First-principles data

DFT (LDA) predicts that a Pb atom occupying an In lattice site (Pb_In) (site 2 of 2) in Al₄AsIn₂N₅ in P3m1 (1/8 substitution) (remark: doubtful: it includes the strain energy of another functional's geometry) has a substitution energy E_sub of 2.30 eV.

DFT-r2SCAN gives Hf₄N₅Sc in C2/m a lattice constant a of 5.534 Å, a b of 3.195 Å and a cell length c of 13.18 Å.

DFT-PBEsol predicts that a neutral vacant Li site (Va_Li) in double perovskite Ba₂LiO₆Os (40-atom supercell, elemental reference states) (remark: doubtful: two programs disagree under PBEsol) has a formation enthalpy of 3.52 eV.

DFT-HSE06 gives a neutral vacant As site (Va_As) (site 2 of 3) in ordered In₀.₁₂₅Ga₀.₈₇₅P₀.₂₅As₀.₇₅ in Cmm2 (supercell size: 32 atoms) (remark: doubtful: a missing or small moment may come from starting with too little spin, or none) a calculated largest energy gap near the Fermi level of 0.365 eV, a calculated electronic gap between occupied and empty levels of 0.000 eV, a net spin magnetisation per cell of 0.000 Bohr magnetons and a maximum local spin moment of 0.000 Bohr magnetons.

HLE17 predicts that GaRu₈Si₃V₄ in Pmmm has a magnetic moment per atom of 0.27 Bohr magnetons per atom.

r2SCANh gives cotunnite hafnium(IV) oxide in Pnma a median optical excitation energy of 10.39 eV.

r2SCAN+D3(BJ) gives the (11-20) facet of MgN₂Zn₂ in P-3m1 (film 9.9 angstroms in thickness) a surface energy of 2.05 J/m2.

DFT-HSE06 gives a neutral B vacancy in SrYBS4 in P21/m (28-atom cell, from the pure elements) (remark: doubtful: it includes the strain energy of another functional's geometry) a formation enthalpy of 4.06 eV.

DFT-HSE06 predicts that a Nb atom occupying a Hf lattice site (Nb_Hf) in AlHf₂Ni₂Sb in Fdd2 (1/8 substitution) (remark: doubtful: the k-mesh, or the interpolation on it, may be too coarse) has a calculated largest energy gap near the Fermi level of 0.633 eV.

PBEsol+DMFT gives Cr₃HfN₇Ti₃ in R3m a long-time d-shell moment in the paramagnet (maximum over sites) of 2.227 Bohr magnetons and a maximum equal-time d-shell moment of 2.656 Bohr magnetons.

vdW-DF3-opt2 predicts that Pt substituting for Ir in Ir2Rh7 in P-31m (1 in 6) has a density of electronic states g(E) within roughly 0.4 eV on either side of the Fermi level of 1.312 states/eV per atom.

DFT-PBEsol predicts that a Mg atom occupying a Si lattice site (Mg_Si) (site 9 of 11) in CGe₄Si₁₁ in Pm (1/22 substitution) (remark: doubtful: the cell, or its vacuum, may be too small for this result) has a density of electronic states g(E) within roughly 0.4 eV on either side of the Fermi level of 0.129 states/eV per atom.

r2SCAN+rVV10 predicts that Au₃Mn₂Pd in Cmmm has a density of electronic states g(E) within roughly 0.4 eV on either side of the Fermi level of 0.372 states/eV per atom and a maximum local spin moment of 4.377 Bohr magnetons.

PET-OMat-S+D3(BJ) (machine-learned potential) predicts that Hg2Zn5Cd3S2Te8 in P1 has a bulk modulus B0 of 47 GPa.

r2SCAN+D3(BJ) predicts that the (001) facet of Re₄Si₂Y in P4₂/mnm (film 10.3 angstroms in thickness) (remark: doubtful: it includes the strain energy of another functional's geometry) has a surface energy of 3.30 J/m2.

PET-MAD-S 1.6 (machine-learned potential) predicts that a neutral B self-interstitial (Bᵢ) in BCaPt₃ in P-31m (30-atom supercell, elemental reference states) has a formation enthalpy of 0.28 eV.